First-principles data

Task: estimate the r2SCAN meta-GGA result for Co2CaGeAs (I4mm, tetragonal).
Answer: worst-axis ρ_0λ 19.8 ×10⁻¹⁶ Ω m²

Q: What does r2SCAN meta-GGA give for Ca2Ir3ZnAl4 (P-4m2)?
A: The worst-axis ρ_0λ is 24.4 ×10⁻¹⁶ Ω m².

Q: What does r2SCAN meta-GGA give for AlPtNi4 (C2/m, monoclinic)?
A: The worst-axis ρ_0λ is 13.0 ×10⁻¹⁶ Ω m² and the current spin polarisation P is 54 %.

Q: What does r2SCAN meta-GGA give for IrCaB (P-6m2, hexagonal)?
A: The worst-axis ρ_0λ is 32.5 ×10⁻¹⁶ Ω m².

Task: estimate the r2SCAN meta-GGA result for In2Pd9La (P4/mmm, tetragonal).
Answer: worst-axis ρ_0λ 24.5 ×10⁻¹⁶ Ω m²

Task: estimate the r²SCAN+rVV10 result for La8AsSe4S3 (R-3m, rhombohedral).
Answer: worst-axis ρ_0λ 29.4 ×10⁻¹⁶ Ω m²

Q: What does r²SCAN+rVV10 give for Bi4AgY2 (P-4m2, tetragonal)?
A: The worst-axis ρ_0λ is 40.7 ×10⁻¹⁶ Ω m².

Task: estimate the r2SCAN meta-GGA result for Al2Cu3PdZr2 (P3m1, trigonal).
Answer: worst-axis ρ_0λ 47.1 ×10⁻¹⁶ Ω m²

Q: What does r2SCAN meta-GGA give for MoCrIr6 (P4/mmm)?
A: The worst-axis ρ_0λ is 8.73 ×10⁻¹⁶ Ω m² and the current spin polarisation P is 21 %.

Q: What does r2SCAN meta-GGA give for Ru5NbTi6 (Immm, orthorhombic)?
A: The worst-axis ρ_0λ is 13.1 ×10⁻¹⁶ Ω m².

Q: What does r2SCAN meta-GGA give for IrNbTi4 (C2/m, monoclinic)?
A: The worst-axis ρ_0λ is 16.7 ×10⁻¹⁶ Ω m².

Task: estimate the r2SCAN meta-GGA result for InTi6C (R-3, rhombohedral).
Answer: worst-axis ρ_0λ 28.3 ×10⁻¹⁶ Ω m² and current spin polarisation P 18 %